r²SCAN+rVV10 run on C16H15N3O6 [P1] finished: distance to the next valence band = 0.54 eV
r2SCAN run on Ag2ZnSnCl6 [R3] finished: distance to the next valence band = 0.25 eV
r²SCAN+rVV10 run on AlCl3 [R-3] finished: distance to the next valence band = 0.00 eV
r2SCAN run on Cu2HfTeSeS [C2/m] finished: distance to the next valence band = 0.55 eV
r²SCAN+rVV10 run on C9H10N4S2 [P-1] finished: distance to the next valence band = 0.08 eV
r2SCAN run on gordonite (MgAl2(PO4)2(OH)2·8H2O) finished: distance to the next valence band = 0.17 eV
r²SCAN+rVV10 run on KBiTe2 [R-3m] finished: distance to the next valence band = 0.07 eV
r2SCAN run on Dy(SeO3)Cl [Pnma] finished: distance to the next valence band = 0.00 eV
r2SCAN run on SrHg(SeO3)2 [R-3] finished: distance to the next valence band = 0.49 eV
r2SCAN run on BaTiO3 (BTO) [C2/c] finished: distance to the next valence band = 0.10 eV
r²SCAN+rVV10 run on C16H14N4O6 [C2/c] finished: distance to the next valence band = 0.00 eV
r²SCAN+rVV10 run on TiP2H8Br6 [P-3m1] finished: distance to the next valence band = 0.00 eV
r²SCAN+rVV10 run on C14H10BrMnN2O3S [P-1] finished: distance to the next valence band = 0.00 eV
r2SCAN run on Li3PaS4 [P2/c] finished: distance to the next valence band = 0.00 eV
r2SCAN run on RuTeSe [Fdd2] finished: distance to the next valence band = 0.28 eV
r2SCAN run on SrEr2O4 [Pnma] finished: distance to the next valence band = 0.00 eV
r2SCAN run on scheelite-type cesium pertechnetate finished: distance to the next valence band = 0.00 eV
r²SCAN+rVV10 run on Ta3SI7 [P3m1] finished: distance to the next valence band = 0.00 eV
r²SCAN+rVV10 run on C6H9Cl3O3 [P2_1] finished: distance to the next valence band = 0.00 eV
r2SCAN run on Li4RhF7 [F-43m] finished: distance to the next valence band = 0.00 eV
r²SCAN+rVV10 run on Rb4CuAgAs2 [C2/m] finished: distance to the next valence band = 0.29 eV
r²SCAN+rVV10 run on CsErTa6Cl18 [P-31c] finished: distance to the next valence band = 0.06 eV
r²SCAN+rVV10 run on C3H5KN2O5 [Pnnm] finished: distance to the next valence band = 0.00 eV
r²SCAN+rVV10 run on ordered Cs0.2Rb0.8H [Immm] finished: distance to the next valence band = 0.01 eV